Formula & Symmetry & Functional & Computed band gap [eV] \\
\hline
Tl₂MgSiTeSe₃ & Cm, no. 8 & HSEsol & 1.15 \\